First-principles data

Crystal; Case; Method; Remark; Minimum non-bonding separation of adsorbate Al from surface F [Å]; Largest-magnitude change in Al-C bond length on adsorption (signed) [Å]; Largest adsorption-induced change in C-C bond length [Å]
AlEt3 adsorbed on fluorinated rutile TiO2(110), with 5.2 terminal F and 5.2 bridging F per nm²; coverage 0.87 per nm², intact; r2SCAN+rVV10; "the gap nearly closes, so it's sensitive to the cell and method; the surface is metastable, as it has a lower form; at best metastable, as a reacted form is lower in r2SCAN+rVV10"; 2.94; 0.032; -0.022